Calculated properties

Q: What does GGA-PBE give for a (110) slab of tetragonal NiPtSi2 [#99] (9.2 Å film)?
A: The electron work function is 4.89 eV.